First-principles data

r2SCAN run on Ag2 La3 Sn1 (Cmmm) finished: ρ = 7.18 g/cm3
r²SCAN+rVV10 run on C₁₂H₁₇N₃O₃ (P-1) finished: E_form = -0.20 eV per atom
r²SCAN+U run on Br6 Mn15 O20 (Fm-3m) finished: VB1–VB2 splitting in the spin channel of the VBM = 0.19 eV
r2SCAN run on Fe2NbIn (P4/mmm) finished: absorptive part of the interband relative permittivity at 3 eV = 17, absorptive part of the interband relative permittivity at 5 eV = 9.5
HSE06 run on I2 Pt1 Te1 (P2₁/m) finished: calculated E_gap = 0.14 eV
r2SCAN run on Pd9 Sn1 Ti2 (P4/mmm) finished: principal component of the electric field gradient at the titanium site = 0.09 ×10²¹ V/m², asymmetry parameter of the electric field gradient at Ti = 0.00, absolute value of the nuclear quadrupole coupling constant of titanium = 0.520 MHz, highest ν_NQR(Ti) = 0.111 MHz, principal component of the electric field gradient at the tin site = 1.36 ×10²¹ V/m², asymmetry parameter of the electric field gradient at Sn = 0.00
r²SCAN+rVV10 run on As2 K2 Si1 (Ibam) finished: principal component of the electric field gradient at the arsenic site = -16.4 ×10²¹ V/m², asymmetry parameter of the electric field gradient at As = 0.92, absolute value of the nuclear quadrupole coupling constant of arsenic = 124 MHz, highest ν_NQR(As) = 70.0 MHz
r²SCAN+U run on Fe1 O6 Ta1 Ti1 (P4₂nm) finished: ab-plane hole mass = 1.8 m_e, c-axis hole effective mass = 2.6 m_e
r²SCAN+rVV10 run on C₄H₁₄Cl₄HgN₂ (P2₁/c) finished: stiffness matrix element C46 = -2.8 GPa
r²SCAN shifted to the HSE06 gap+SOC run on ordered K₀.₂₅Na₀.₇₅PaO₃ (Im-3) finished: RI (long-wavelength limit) = 1.93, ε_inf = 3.71, optical constant n at 589 nm = 1.96, Abbe number (ν_d) = 37, direct absorption onset at α = 1 μm⁻¹ = 5.05 eV, calculated absorption onset relative to the band gap = 0.63 eV
r²SCAN+rVV10 run on cadmium sulfide (CdS) (P4₂/mnm) finished: ρ = 4.57 g/cm3 [experimental value: CdS (phase not stated): density 4.82 g/cm³ (single crystal, hexagonal, class 6mm)]
r²SCAN+rVV10 run on C₆H₅ClN₂O₂ (P-1) finished: electron band mass = 6.60 m_e